crystal  space group  system  functional  remark  result
β-Si₃N₄(0001) (NH₂: 6.0/nm², NH: 6.0/nm²)  -  reaction N-H* + P(NMe2)3 → N-P(NMe2)2* + HNMe2 (first ligand exchange), 1.50 nm² surface cell  RPBE//r2SCAN+rVV10  not checked against measurements  reactant adsorption energy (negative if bound) 0.28 eV; ΔE from infinitely separated reactants to infinitely separated products 0.27 eV; energy change on going from infinitely separated reactants to surface-bound products, before any desorb 0.44 eV; ΔE for desorption of the volatile product -0.17 eV
wurtzite AlN with Zn on 25% of the cation sites and Ge on 25% of the cation sites  -  stress-free, one quasi-random Al24Zn12Ge12N48 cell, uniform polarization reversal through the layered hexagonal structure  DFT (PBEsol)  not checked against measurements  polarization switching barrier 342.2 meV per formula unit; energy difference between the reversed and initial states at fixed dopant positions 6.9 meV per formula unit; c-axis spontaneous polarization, half the polarization change on switching 135.6 μC/cm²
reaction Ru(Me-amd)2(CO)2* → Ru(Me-amd)2(CO)* + CO* on Ru(10-15) precovered with 5.9 CO per nm²  -  1.69 nm² cell, Me-amd: N,N'-dimethylacetamidinate  harmonic transition-state theory on r2SCAN+rVV10//rev-vdW-DF2  the same calculation in rev-vdW-DF2 missed its lab check on clean surfaces' barriers; the saddle has no imaginary mode on a rigid slab; any barrier to entering the layer is left out; may be too fast, as any rise to the separated fragments isn't counted  log10(reaction probability per collision from the gas) at 300 °C, site blocking by the layer ignored 0.0
InAs(110) surface without adsorbates  -  reaction Be (adatom) + In (top layer) → Be (top layer) + In (adatom) (incorporation of an adatom), surface cell area 1.57 nm²  r2SCAN+rVV10  -  Bader atomic charge of the Be adatom 1.39 e; Bader atomic charge of Be in the outermost layer 1.58 e
Zn₄SeS₃  P4̄3m, No. 215  rhenium substitutional on zinc, ordered alloy  r2SCAN with HSE06 band edges  such peaks were too low in GaN  photoluminescence peak energy for radiative recombination of a conduction-band electron with the defect in charge state +2 2.03 eV
HfAu₃  Pmmn, No. 59  with b the longer of the a and b axes  TASK  not checked against measurements  ρ₀λ product along a (constant mean free path approximation) 15.5 ×10⁻¹⁶ Ω m²; ρ₀λ product along b (constant mean free path approximation) 9.49 ×10⁻¹⁶ Ω m²; ρ₀λ product along c (constant mean free path approximation) 21.8 ×10⁻¹⁶ Ω m²; directionally averaged resistivity–mean free path product, constant-λ approximation 13.9 ×10⁻¹⁶ Ω m²
SiH₂Cl₂* scission to SiHCl₂* + H* on Si-terminated IrSi (011) (axis convention b < a < c) precovered by 8.9 Cl nm⁻²  -  1.57 nm² surface supercell  harmonic transition-state theory on RPBE//rev-vdW-DF2  the reactant is unbound in this method, so this means little  log10 kf(200 °C) in s⁻¹ -9.2; log10 kf(300 °C) in s⁻¹ -5.7; log10 kf(400 °C) in s⁻¹ -3.2
amorphous InGaZnO4 (cooled at 3 K/ps)  -  O atom (neighbours Ga at 1.83 Å (which has 4 O), Zn at 1.97 Å (5 O), In at 2.15 Å (5 O)), defect-free, quenched sample 6, 1 eV broadening, energy scale calibrated to ZnO's measured peak  r2SCAN with a full core hole  not checked against measurements; a learned potential made the glass  absolute height of the 1st of 2 peaks in the oxygen K-edge absorption spectrum 1.13 Mb; X-ray absorption cross-section σ at the 2nd of 2 O K-edge peaks 0.40 Mb
tin-doped HfO₂ in the polar Pca2_1 phase, Sn on 6.25% of cation sites  -  (001) epitaxial film, biaxial strain of -2%, alloy modelled by one Hf₃₀Sn₂O₆₄ SQS, spatially uniform switching where the spacer layers turn polar and the polar layers turn into spacers  r2SCAN+rVV10  not checked against measurements  polarization switching barrier 90.3 meV per formula unit; energy difference between the reversed and initial states at fixed dopant positions 0.0 meV per formula unit; c-axis spontaneous polarization, half the polarization change on switching 59.3 μC/cm²
initially bare cubic TaN(100), then modified (added O: 5.2 per nm²)  -  recoil ejection of O from the surface, kick along the outward normal to the O atom, which has 2 O-Ta bonds to the surface and is outermost, 0.77 nm² cell at 0 K, one trajectory after a recoil of 8.864 eV  r2SCAN molecular dynamics  -  attractive force drawing O back to the surface after 5.39 fs 5.39 eV/Å; attractive force drawing O back to the surface after 11.87 fs 5.07 eV/Å; attractive force drawing O back to the surface after 20.43 fs 2.16 eV/Å; attractive force drawing O back to the surface after 29.12 fs 1.55 eV/Å; attractive force drawing O back to the surface after 41.64 fs 0.82 eV/Å; attractive force drawing O back to the surface after 58.81 fs 0.32 eV/Å
SiC  P6₃mc, No. 186  interstitial C atom at an edge-type threading dislocation (a-type), 4H polytype, b = 1/3⟨11-20⟩, line direction [0001], slip plane (11̄00), lowest-energy core found, defect spacing 10.1 Å along the line  HSE06 on r2SCAN geometries  not checked against measurements  most stable charge state at the dislocation core with the Fermi level at mid-gap 0.00 e; most stable charge state in the bulk with the Fermi level at mid-gap 0.00 e; ε(+1/0) − E_VBM,bulk at the core 1.11 eV; (+2/+1) transition level above the bulk valence band maximum for the defect in bulk material 0.97 eV; (+1/0) transition level above the bulk valence band maximum for the defect in bulk material 1.51 eV; (0/-1) transition level above the bulk valence band maximum for the defect in bulk material 2.58 eV
amorphous indium-gallium oxide (1:2 In:Ga)  -  Ga atom (neighbours O at 1.86, 1.89 and 1.92 Å; nearest metal Ga at 3.03 Å; 1.66 Å from the defect) with the most spin in its sphere at an O vacancy with one H 3.7 Å away (charge 0; as H on metal; the missing O was bonded to 3 Ga; the metals nearest to the vacant site are Ga at 1.7 Å, In at 2.2 Å, In at 2.3 Å, In at 3.0 Å and Ga at 3.4 Å)  LAK on r2SCAN geometries  not checked against measurements; a learned potential made the glass; the isotropic part lacks core polarization; this form is never the stable one in HSE06  ⁶⁹Ga isotropic HFC constant 2053 MHz; ⁶⁹Ga hyperfine tensor principal component with the smallest absolute value 1983 MHz; ⁶⁹Ga hyperfine principal value (intermediate in magnitude) 1987 MHz; ⁶⁹Ga hyperfine tensor eigenvalue of greatest magnitude 2189 MHz
Nb  Im3̄m, No. 229  Re_Nb at the 1/2⟨111⟩ screw dislocation, b = 1/2⟨111⟩, line direction ⟨111⟩, defect spacing of 8.5 Å along the line  r2SCAN on PBEsol geometries  this method missed its lab check in other metals; only the best place tried, as it's hardly bound or is repelled  Eb to the dislocation, positive if attractive -0.03 eV
GaN  -  tungsten at an interstitial site, charge +1, spin 1/2, about Cs symmetry, nucleus: Ga with 4 N at 1.89 to 1.98 Å and 1 W at 2.57 Å, 2.57 Å from the atom with the most spin  PBEsol on HSE06 geometries  -  ⁶⁹Ga quadrupolar coupling constant CQ -27.0 MHz; Voronoi spin population of the atom 0.011 electrons
an extra In atom in amorphous HfO2  -  mean over cells' lowest sites  r2SCAN+rVV10 on r2SCAN geometries  not checked against measurements; a learned potential made the glass  charge-state transition level (+3/+1) referenced to the VBM 2.47 eV
gaseous CF2I  -  name: difluoroiodomethyl radical  binary-encounter-Bethe (BEB) theory on G0W0 levels//ωB97X-D3(BJ)  this method missed its lab check  σ_max (total electron-impact ionization) 8.75 Å²